Simulation summary

r2SCAN+rVV10 predicts that polar orthorhombic (Pca21) HfO2 with Sr on 3.12% of the cation sites and compensating vacancies on 1.56% of the O sites ((001) film at +2% biaxial strain, one quasi-random Hf31SrO63 cell) has a mean atomic charge of Sr from Bader analysis of 1.59 e.